crystal	symmetry	case	theory	remark	result
Al₂O₃-covered Al₀.₂₅Ga₀.₇₅N(0001)	-	O vacancy (charge +2; 2.7 Å into the amorphous Al2O3 from the interface at the Ga face (0001) of Al0.25Ga0.75N; nearest its centre are O at 1.5 Å, Al at 1.7 Å and Al at 1.9 Å) in a stack	PBEsol on HSE06 geometries	atoms' shifts narrowly missed their lab check; one small model of the interface; the glass has partly ordered	defect-induced initial-state O 1s CLS of a single atom at 3.1 Å from the centre of the defect 0.39 eV; defect-induced initial-state O 1s CLS of a single atom at 3.2 Å from the centre of the defect 0.48 eV; defect-induced initial-state Al 2p CLS of a single atom at 3.2 Å from the centre of the defect 1.55 eV; defect-induced initial-state Al 2p CLS of a single atom at 3.3 Å from the centre of the defect 1.11 eV; defect-induced initial-state O 1s CLS of a single atom at 3.5 Å from the centre of the defect 0.85 eV
ordered In₀.₅Al₀.₅P	P4̄m2	substitutional potassium impurity at the indium site (K_{In})	DD-RSH-CAM	-	distance between K and its nearest neighbor P in the -2 charge state 2.82 Å; off-center distance of the K dopant, charge state -2 0.14 Å
amorphous indium gallium oxide with an atomic In:Ga ratio of 3:1	-	O atom (neighbours Ga at 1.81 Å (which has 4 O), In at 2.19 Å (5 O), In at 2.37 Å (7 O); 2.48 Å from the defect) at an O vacancy holding two H (charge 0; as two H on metals; the missing O was bonded to 2 In and 2 Ga; nearest metals Ga at 1.8 Å, In at 2.3 Å, Ga at 2.5 Å, In at 2.6 Å and Ga at 3.5 Å)	r2SCAN	not checked against measurements; a learned potential made the glass; with the core hole its sign may differ	O 1s binding energy shift in the initial-state approximation, relative to the O mean in the pristine film -0.49 eV; change in the atom's initial-state O 1s binding energy on introducing the defect -0.64 eV
bare C54-TiSi2(001)	-	C atom (bonded to 2 C and 2 Co) of intact adsorbed dicobalt hexacarbonyl tert-butylacetylene, coverage 0.64 per nm²	PBEsol ΔSCF on r2SCAN+rVV10 geometries	not checked against measurements; the thin slab distorts; the surface is metastable, as it has a lower form; partly dissociated, with a bond stretched by over 18%	core-level C 1s binding-energy shift (relative to C bonded to 2 C and 2 Co in gaseous CCTBA, after adding the adsorbate-free surface's work function) -2.84 eV